Calculated properties

amorphous InGaZnO4 of low density (4.75 g/cm³), O atom (neighbours Ga at 1.90 Å (which has 5 O), Zn at 1.92 Å (4 O), In at 2.12 Å (5 O)), defect-free, quenched sample 5, 1 eV broadening, energy scale calibrated to ZnO's measured peak by r2SCAN with half a core hole (remark: such values missed their lab check; a learned potential made the glass) -> onset of the O K-edge absorption (where the cross-section reaches 0.25 Mb) 531.80 eV, centroid of the O K-edge absorption (over 528 to 548 eV) 538.80 eV, peak energy of the O K-edge absorption (1st of 4 peaks) 534.3 eV, peak energy of the O K-edge absorption (2nd of 4 peaks) 537.1 eV, peak energy of the O K-edge absorption (3rd of 4 peaks) 540.2 eV, peak energy of the O K-edge absorption (4th of 4 peaks) 544.2 eV